Simulation summary

Calculations on an O vacancy with added 2 H near the interface of SiO2 on Si(001) (model 2) (0.2 Å into the amorphous SiO2 from interface 1) with HSE06 (remark: one site in one model; shallow levels aren't counted) yield a stable charge q for EV ≤ EF ≤ EC of Si of 0.00 e.